First-principles data

Crystal & Symmetry & System & Functional & Remark & Result \\
\hline
ZrSi$_{2}$ (zirconium disilicide) & Cmcm & V$_{Zr}$ center & PBEsol + transition-state theory with r2SCAN vibrations & the same calculation in r2SCAN missed its lab check on diffusion in compounds; a lower path may exist & log10 D$_{d}$ ∥ a (defect diffusivity in cm²/s, T = 300 °C) -44.3 \\
Si in place of one N atom 2.4 Å below the N-terminated ε-TaN(10-11) surface & - & - & RPBE on rescaled rev-vdW-DF2 geometries & the same calculation in rev-vdW-DF2 missed its lab check on pure metals & substitution energy (Si taken from solid Si, N returned to gaseous NH3 minus 3/2 H2) 4.51 eV; seg. energy (ref. like site at depth 4.8 Å, negative favors this site) -0.41 eV \\
amorphous SiO$_{2}$ with 4.1 OH/nm² & - & reaction O-H* + O-W(NtBu)2(NMe2)* → (O)2W(NtBu)2* + HNMe2 (later ligand exchange; following O-H* + W(NtBu)2(NMe2)2 → O-W(NtBu)2(NMe2)* + HNMe2; the grafted W is bonded to one O of the surface), slab model with a 1.45 nm² lateral cell & r2SCAN+rVV10 & one patch of a glass that a learned potential made & zero-point correction to the activation barrier -0.01 eV \\
ZrO$_{2}$($\bar{1}$11) (monoclinic, clean surface) & - & C atom (in C2H6N; bonded to 3 H and N; 1.3 Å above the adsorbate-free surface's top heavy atom) of the adsorbed product of the step SiMe3(NMe2) → SiMe3* + NMe2*, surface coverage 0.75 nm⁻² & r2SCAN+rVV10 & the product may have lower forms & shortest C-H bond distance 1.09 Å; longest C–H bond 1.12 Å; interatomic distance between bonded C and N atoms 1.47 Å \\
Ta adatom on free-standing h-BN monolayer containing a four-atom nanopore (one N and its three nearest neighbours) with O in place of its 6 rim atoms & - & - & rev-vdW-DF2 on r2SCAN+rVV10 geometries & not checked against measurements & penetration barrier through the sheet from the landing site 0.53 eV; ΔE‡ for passage through the sheet from the most stable site 0.61 eV \\
transition state in the aqueous cleavage of the Ge-Ge bond of GeH2(GeH3)-GeH3 (a cluster model of germanium) by H2F3⁻ & - & 3 further explicit waters, etchant at 1 mol/L, direct path with no adduct; at this point: Ge-F forms, Ge-Ge breaks and 3 H transfers & ωB97M-V/SMD//B3LYP-D4 & - & Wiberg bond index of the Ge–Ge bond to the leaving group 0.06; IAO charge on the central Ge atom 0.71 e; q$_{IAO}$(leaving Ge) -0.19 e; Ge-F Wiberg bond order (forming bond) 0.54 \\
amorphous InGaO_x (In/Ga = 1/5) & - & O atom (bonded to 3 Ga; 3.80 Å from the defect) at an O vacancy holding one H (charge -1; as H on metal; the missing O was bonded to 3 Ga; nearest metals Ga at 2.1 Å, Ga at 2.2 Å, Ga at 2.3 Å, Ga at 3.1 Å and Ga at 3.7 Å) & LAK on r2SCAN geometries & such values missed their lab check; a learned potential made the glass; metals trap two of the electrons, and in HSE06 such forms are almost never as stable as charge +1; includes a lasting rearrangement of the glass & C_Q (e²qQ/h) of ¹⁷O 5.09 MHz \\
zinc-blende SiGe & F-43m & interstitial O, an ordered alloy, in its lowest form at each charge & HSE06 & not checked against measurements & lowest eigenvalue of the elastic dipole tensor in charge state 0 (positive for lattice expansion) 2.4 eV; intermediate eigenvalue of the elastic dipole tensor in charge state 0 (positive for lattice expansion) 2.7 eV; maximum eigenvalue of the elastic dipole tensor P$_{ij}$ for q = 0 (positive = expansive) 15.8 eV \\
Cr + Se system (two neutral atoms in free space) & - & lowest-energy electronic solution found, vs. two non-interacting atoms & scalar-relativistic PBE0 & not checked against measurements & interatomic potential energy U(r) at r = 1.2 Å 44.01 eV; interatomic potential energy U(r) at r = 1.3 Å 27.73 eV; interatomic potential energy U(r) at r = 1.4 Å 16.87 eV; interatomic potential energy U(r) at r = 1.5 Å 9.823 eV; interatomic potential energy U(r) at r = 1.6 Å 5.064 eV; interatomic potential energy U(r) at r = 1.8 Å -0.130 eV \\
the gas-phase protolysis SiCl4 + H2O → SiCl3OH + HCl & - & - & ωB97M-V//ωB97X-D3(BJ) & - & reaction enthalpy ΔH$_{r}$ (298 K) -21.8 kJ mol⁻¹; Gibbs free energy of the products relative to the reactants at 100 °C and 1 bar -28.7 kJ mol⁻¹; Gibbs free energy of the products relative to the reactants at 200 °C and 1 bar -30.6 kJ mol⁻¹; Gibbs free energy of the products relative to the reactants at 300 °C and 1 bar -32.6 kJ mol⁻¹; Gibbs free energy of the products relative to the reactants at 400 °C and 1 bar -34.7 kJ mol⁻¹ \\
antipolar orthorhombic (Pbca) HfO2 & - & clamped to the polar phase's (011) plane at -2% biaxial strain, in its own lowest orientation & LDA & not checked against measurements & total energy relative to the ferroelectric orthorhombic (Pca2_1) film -21.5 meV per formula unit \\
K2Mg5Sn3 & I4/mmm & r2SCAN structure & LAK + Boltzmann transport with a constant mean free path & not checked against measurements & orbital MR (B ⊥ I, Bλ = 100 T nm, three-axis average) 5.4 %; orbital MR (B ⊥ I, Bλ = 1000 T nm, three-axis average) 120 %; orbital Δρ/ρ (B ∥ I, three-axis average, Bℓ = 100 T nm) 2.8 %; orbital Δρ/ρ (B ∥ I, three-axis average, Bℓ = 1000 T nm) 35 % \\
CH$_{2}$CHCHC* → CHCHCHC* + H* on the Si-terminated tetragonal WSi$_{2}$(112) surface & - & - & harmonic transition-state theory on optB88-vdW//rev-vdW-DF2 & the same calculation in rev-vdW-DF2 missed its lab check on barriers; the surface itself rearranges & log₁₀ of the forward rate constant k$_{f}$ (s⁻¹) at 200 °C -1.0; log₁₀ of the forward rate constant k$_{f}$ (s⁻¹) at 300 °C 1.4; log₁₀ of the forward rate constant k$_{f}$ (s⁻¹) at 400 °C 3.2 \\
Mg + Sn system (two neutral atoms in free space) & - & head-on approach along the lowest potential curve found, at the stated c.m. energy & scalar-relativistic CCSD(T) & not checked against measurements & apsis of the collision at 3000 eV 0.3524 Å \\
the gas-phase dissociation CHF2CF2CH2F⁺ → CHF2CF2CHF + H⁺ & - & parent molecule: 1,1,2,2,3-pentafluoropropane & ωB97M-V//ωB97X-D3(BJ) & not checked against measurements & E$_{diss}$ at 0 K 6.52 eV \\
gas-phase ligand exchange between SiHCl$_{3}$ and Al(C$_{2}$H$_{5}$)$_{3}$ to form SiCl$_{3}$CH$_{2}$CH$_{3}$ and AlH(C$_{2}$H$_{5}$)$_{2}$ & - & - & transition-state theory with Eckart tunneling on ωB97M-V//ωB97X-D3(BJ) & not checked against measurements & log10 of the per-collision reaction probability at 100 °C in the high-pressure limit -17.4; log10 of the per-collision reaction probability at 200 °C in the high-pressure limit -15.2; log10 of the per-collision reaction probability at 300 °C in the high-pressure limit -13.7; log10 of the per-collision reaction probability at 400 °C in the high-pressure limit -12.7 \\
loss of one I atom from adsorbed CH$_{3}$I to the Mo(111) surface, leaving CH$_{3}$* and I* & - & - & harmonic transition-state theory on r2SCAN+rVV10//rev-vdW-DF2 & the same calculation in rev-vdW-DF2 missed its lab check on barriers & log₁₀ of the forward rate constant k$_{f}$ (s⁻¹) at 200 °C 11.8; log₁₀ of the forward rate constant k$_{f}$ (s⁻¹) at 300 °C 11.9; log₁₀ of the forward rate constant k$_{f}$ (s⁻¹) at 400 °C 11.9; log10 of the reverse reaction rate per site in s⁻¹ at unit coverages and 300 °C -8.8; base-10 logarithm of the reactive sticking coefficient at 300 °C 0.0 \\
reaction Ru(CH2CHCH2)2(cod)(g) + 3/2 CH3OH(g) → Ru(s) + 14/3 CH3CHCH2(g) + 3/2 CO(g) & - & cod: 1,5-cyclooctadiene & ωB97M(2) with measured sublimation enthalpies & the same calculation in ωB97M-V missed its lab check & Δ$_{r}$H(298 K) 0.59 eV \\
the gas-phase dissociative electron attachment e⁻ + RuH2Cl → RuHCl + H⁻ & - & - & PBE0-D3(BJ)//ωB97X-D3(BJ) & not checked against measurements; a species has a lower, rearranged form; a ground state's spin is unsure & 0 K thermochemical limit for the reaction 1.82 eV \\
rock salt ZnO with uncompensated vacancies on 6.25% of the O sites & - & σ = 0, Zn$_{48}$O$_{45}$ supercell & r2SCAN & the same calculation in r2SCAN+rVV10 missed its lab check; an electronic state is unsure & E − E$_{wz}$ 238.4 meV per formula unit \\
bare p(2x2) Si(100) slab with buckled Si–Si dimers & - & band of the antisymmetric C-H stretch of CH2 bonded to C and N (the higher in wavenumber of 2 such; one mode per cell) at the reacting site after the step Hf(NEtMe)4 → Hf(NEtMe)3* + NEtMe*, computational cell 1.2 nm² in area & rev-vdW-DF2 & the product may have lower forms & d$_{avg}$ of the bonds involved in the stretching mode 1.106 Å \\
tetragonal (P42/nmc) Hf$_{0.5}$Zr$_{0.5}$O$_{2}$ co-doped with Al on 6.25% and Ce on 3.12% of the cation sites, with compensating vacancies on 1.56% of the O sites & - & σ = 0, single SQS configuration, Zr$_{15}$Hf$_{14}$Al$_{2}$CeO$_{63}$ & r2SCAN+rVV10 & the tetragonal cell is distorted, and is tetragonal only on average & ECN(Ce) 7.3; average bond length l$_{av}$ of Ce 2.301 Å; ECN(O) 3.1; average bond length l$_{av}$ of O 2.109 Å \\
amorphous oxide with a metal composition of In:Ga:Zn = 3:1:2 & - & In atom (bonded to 5 O; to 6 O without the defect; 2.56 Å from the defect) at an O vacancy (charge +2; the missing O was bonded to 3 In and 1 Zn; nearest metals In at 2.4 Å, In at 2.5 Å, In at 2.6 Å, Zn at 2.8 Å and In at 3.5 Å) & r2SCAN & not checked against measurements; a learned potential made the glass; without the cell's charged background, about 0.2 eV higher per unit of positive charge; with the core hole its sign may differ & initial-state In 1s core-level binding energy shift relative to the In average in the defect-free film 0.02 eV; defect-induced initial-state shift in the In 1s binding energy of the same atom 0.50 eV \\
protolytic ligand substitution of IrF$_{6}$(g) with (CH$_{3}$)$_{3}$CNH$_{2}$(g) that produces Ir((CH$_{3}$)$_{3}$CNH)F$_{5}$(g) and releases HF(g) & - & - & ωB97X-D3(BJ) & spin-contaminated & ΔS of reaction at 1 bar and 298 K -8.9 J/(mol K); ΔZPVE from reactants to products -11.4 kJ mol⁻¹ \\
Y + Cd system (two neutral atoms in free space) & - & head-on approach along the lowest potential curve found, at the stated c.m. energy & scalar-relativistic CCSD(T) & not checked against measurements; less sure, as one determinant describes the pair poorly & apsis of the collision at 1 eV 2.488 Å \\
β-trisilicon tetranitride & - & Ag$_{Si}$ center, chemical potentials referenced to the elemental phases & HSE06 & not checked against measurements & formation energy with the Fermi level at midgap 8.31 eV; q minimizing the formation energy E$_{f}$(q) at E$_{F}$ = E$_{g}$/2 above the VBM -2 e; ΔE$_{f}$(q = +1) with the Fermi energy at the VBM 11.12 eV; ΔE$_{f}$(q = 0) with the Fermi energy at the VBM 11.26 eV; ΔE$_{f}$(q = -1) with the Fermi energy at the VBM 12.20 eV; ΔE$_{f}$(q = -2) with the Fermi energy at the VBM 14.08 eV \\
clean Cu(111) surface & - & reaction Hf(NMe2)4 → C8H23HfN4* + H* (by C-H scission; Hf(NMe2)4 = tetrakis(dimethylamido)hafnium) at a full inhibitor layer of methanesulfonic acid (bound by MeSO3H → CH3SO3* + ½ H2; 5.4 per nm²), 1.48 nm² of surface per supercell & r2SCAN+rVV10 & not checked against measurements; an inhibitor lifts off the surface, over an unknown barrier; an unconfirmed saddle; includes a rearrangement of the surface; the inhibitors move aside, over an unknown barrier; the reference layer relaxed to a lower form & apparent barrier (transition state vs. separated reactants) 0.45 eV; activation energy from the adsorbed state 1.09 eV \\
amorphous oxide with a metal composition of In:Ga:Zn = 5:1:3 & - & O atom (neighbours Ga at 1.86 Å (which has 4 O), In at 2.10 Å (5 O), In at 2.27 Å (6 O); 2.73 Å from the defect) at an O vacancy (charge +2; the missing O was bonded to 1 In, 1 Ga and 2 Zn; nearest metals Zn at 2.0 Å, Zn at 2.3 Å, In at 2.6 Å, Ga at 2.9 Å and Ga at 3.2 Å) & LAK with a full core hole on r2SCAN geometries & such values missed their lab check; a learned potential made the glass; includes a lasting rearrangement of the glass & defect-induced shift of the same atom's O K-edge onset -0.60 eV; shift of the intensity-weighted mean energy of the O K-edge absorption vs. the same atom with the defect absent -0.20 eV \\
clean Si(001)-(2×1) surface, ε$_{xx}$ = ε$_{yy}$ = +1.5% & - & reaction In (adatom) + Si (top layer) → In (top layer) + Si (adatom) (incorporation of an adatom), slab model with a 2.44 nm² lateral cell & RPBE//r2SCAN+rVV10 & not checked against measurements; includes a change in the dimers' buckling and spins & incorporation energy ΔE (exothermic negative) 0.71 eV \\
dissociation of adsorbed BC into adsorbed B and C on the (211) surface of rhodium & - & - & RPBE//rev-vdW-DF2 & not checked against measurements & reaction energy at infinite separation of the adsorbed species -0.75 eV \\
aqueous conversion of [Hf(OH)5(H2O)]⁻ (octahedral, singlet) to [Hf(OH)5(H2O)2]⁻ (pentagonal bipyramidal, singlet) & - & water gained or lost referenced to the liquid & r2SCAN-D4/SMD//B3LYP-D4 with no outer waters & not checked against measurements & standard free energy change ΔG° at 25 °C 27.6 kJ mol⁻¹ \\
PH$_{3}$ elimination from gaseous InH$_{2}$(PH$_{3}$)⁺ yielding InH$_{2}$⁺ & - & - & ωB97M-V//ωB97X-D3(BJ) & not checked against measurements & E$_{diss}$ at 0 K 1.14 eV \\